orthorhombic BaCdO₂ (barium cadmium oxide) (Pnma), on the lattice of SrCdO2 by PBEsol → lowest Γ-point phonon frequency excluding acoustic modes (imaginary reported as negative) 63.89 cm-1, one-third of the trace of the high-frequency dielectric tensor 5.299, polarization-averaged long-wavelength refractive index 2.302
CuRh3Al4 (Pmmm) by PBEsol → lowest Γ-point phonon frequency excluding acoustic modes (imaginary reported as negative) 62.07 cm-1, EPC constant λ 0.338, electronic mean free path at T = 300 K 15.13 nm
triclinic ordered ScAl<sub>0.75</sub>Ga<sub>0.25</sub>O<sub>3</sub> (P-1) by PBEsol → lowest Γ-point phonon frequency excluding acoustic modes (imaginary reported as negative) 127.7 cm-1, one-third of the trace of the high-frequency dielectric tensor 4.560, polarization-averaged long-wavelength refractive index 2.135
hexagonal InN (P-6m2) by HSE06 → lowest Γ-point phonon frequency excluding acoustic modes (imaginary reported as negative) 197.3 cm-1
Ti4PAsBi2 (P2/m) by PBEsol → lowest Γ-point phonon frequency excluding acoustic modes (imaginary reported as negative) 60.35 cm-1
MgCu2SiS4 (I-42m), +1.5% biaxial strain in the (001) plane by PBEsol → lowest Γ-point phonon frequency excluding acoustic modes (imaginary reported as negative) 82.83 cm-1, one-third of the trace of the high-frequency dielectric tensor 6.959, polarization-averaged long-wavelength refractive index 2.638, birefringence Δn (n<sub>e</sub> − n<sub>o</sub>) 0.053
hexagonal TaNi<sub>5</sub> (P-62m) by EAM (force field) → lowest Γ-point phonon frequency excluding acoustic modes (imaginary reported as negative) 131.7 cm-1
tetragonal LiHf<sub>2</sub>Ti (P4/mmm) by PBEsol → lowest Γ-point phonon frequency excluding acoustic modes (imaginary reported as negative) 79.87 cm-1
alpha-RbN<sub>3</sub> (I4/mcm) by PBEsol → lowest Γ-point phonon frequency excluding acoustic modes (imaginary reported as negative) 69.55 cm-1, one-third of the trace of the high-frequency dielectric tensor 2.598, polarization-averaged long-wavelength refractive index 1.612, birefringence Δn (n<sub>e</sub> − n<sub>o</sub>) -0.212
Ga2Al2PAs3 (Pmm2) by PBEsol → lowest Γ-point phonon frequency excluding acoustic modes (imaginary reported as negative) 73.69 cm-1, orientation-averaged phonon thermal conductivity at 300 K 26.80 W/mK, orientation-averaged phonon thermal conductivity at 300 K for isotopically pure material 27.18 W/mK
Cu2ZnSnS4 (I-42m), +0.75% uniaxial strain along [100] by PET-OMat-S (machine-learned potential) → lowest Γ-point phonon frequency excluding acoustic modes (imaginary reported as negative) 72.80 cm-1
orthorhombic ordered Al<sub>0.5</sub>Ga<sub>0.5</sub>Pd (Cmcm) by PBEsol → lowest Γ-point phonon frequency excluding acoustic modes (imaginary reported as negative) 64.20 cm-1, EPC constant λ 0.673, electronic mean free path at T = 300 K 6.118 nm